Computed values

Tb5Ag2Sb (space group Fmmm), neutral Sb vacancy, Sb-rich
functional: r2SCAN+rVV10
E_f: 4.05 eV

K5TlBi4Se2S8 (space group R-3m), neutral Bi vacancy, Bi-rich
functional: r2SCAN+rVV10
E_f: 3.98 eV

Ca10As2S7 (space group C2/m, no. 12), neutral S vacancy (V(S)), S-rich regime
functional: r2SCAN
E_f: 5.27 eV

Pt2AgSe3 (space group P-3m1, no. 164), neutral Ag vacancy (V(Ag)), Ag-rich regime
functional: r2SCAN+rVV10
E_f: 0.91 eV